Computed values

At the r2SCAN level, Ni16Cu2Al27 in C2/m (close pair) shows a shortest distance between the two Cu atoms of 2.707 Å.